{"compound": "AlB2-type HfB₂", "space_group": "P6/mmm, #191", "method": "PBEsol+SOC", "phonon cutoff energy [meV]": 100}
{"compound": "SmSF", "space_group": "P4/nmm, #129", "system": "absolute temperature 600 K", "method": "DFT-r2SCAN", "intragrain lattice thermal conductivity along a for a grain size of 100 nm [W/(m·K)]": 2.3, "lattice thermal conductivity along the b axis within a single 100 nm grain [W/(m·K)]": 2.3, "intragranular κ_lat along the c axis (grain size 100 nm) [W/(m·K)]": 1.9}
{"compound": "ZnAl₂Se₄", "space_group": "I-4, #82", "system": "conduction electrons", "method": "HSE06+SOC", "Seebeck coefficient at 600 K and a carrier concentration of 1e+18 cm⁻³ [μV/K]": -391, "Seebeck coefficient at 600 K and a carrier concentration of 1e+19 cm⁻³ [μV/K]": -204, "Seebeck coefficient at 600 K and a carrier concentration of 1e+20 cm⁻³ [μV/K]": -86}
{"compound": "Cu₂MoO₄", "space_group": "Fddd, #70", "system": "conduction electrons", "method": "HSE06+SOC", "peak τ-scaled power factor σS²/τ at 300 K [×10¹⁰ W/(m K² s)]": 12, "peak τ-scaled power factor σS²/τ at 600 K [×10¹⁰ W/(m K² s)]": 22, "peak τ-scaled power factor σS²/τ at 900 K [×10¹⁰ W/(m K² s)]": 25}
{"compound": "KNiIO₆", "space_group": "P312, #149", "system": "conduction electrons", "method": "r²SCAN+SOC", "remark": "The electrons are so heavy that they may hop rather than move in bands, which the calculation assumes", "Seebeck coefficient at 600 K and a carrier concentration of 1e+18 cm⁻³ [μV/K]": -812, "Seebeck coefficient at 600 K and a carrier concentration of 1e+19 cm⁻³ [μV/K]": -614, "Seebeck coefficient at 600 K and a carrier concentration of 1e+20 cm⁻³ [μV/K]": -415, "Seebeck coefficient at 600 K and a carrier concentration of 1e+21 cm⁻³ [μV/K]": -216}
{"compound": "CaCd₂As₂", "space_group": "P-3m1, #164", "system": "p-type carriers", "method": "r²SCAN+SOC", "remark": "The undoped crystal's own electrons and holes change the coefficient by 10 μV/K or more up to 10¹⁸ per cm³ at 900 K, and the second set's often at heavier doping and lower temperature too. Those values hang on the gap, and on giving electrons and holes the same relaxation time. r2SCAN usually makes a gap too narrow. HSE06 gives these bands a gap of 0.87 eV", "Seebeck coefficient at 900 K and a carrier concentration of 1e+18 cm⁻³ [μV/K]": 360, "Seebeck coefficient at 900 K and a carrier concentration of 1e+19 cm⁻³ [μV/K]": 420, "Seebeck coefficient at 900 K and a carrier concentration of 1e+20 cm⁻³ [μV/K]": 239, "Seebeck coefficient at 900 K and a carrier concentration of 1e+21 cm⁻³ [μV/K]": 97}
{"compound": "ZnInON", "space_group": "Pmc21", "system": "at 300 K", "method": "DFT-r2SCAN", "intragrain lattice thermal conductivity along a for a grain size of 100 nm [W/(m·K)]": 16, "lattice thermal conductivity along the b axis within a single 100 nm grain [W/(m·K)]": 10, "intragranular κ_lat along the c axis (grain size 100 nm) [W/(m·K)]": 12}
{"compound": "Mg₃₀NiVO₃₂", "space_group": "P4/mmm, #123", "method": "r²SCAN+U", "remark": "without LO-TO splitting", "highest-frequency Γ mode without LO–TO splitting [1/cm]": 635}